Within r²SCAN, a (110) slab of LaRhC<sub>2</sub> in No. 76 is found to have a surface energy per unit area of 1.19 J/m^2.

Within r²SCAN, a (310) slab of ordered Hf<sub>0.2</sub>Zr<sub>0.8</sub>N in No. 87 is found to have a surface energy per unit area of 1.58 J/m^2.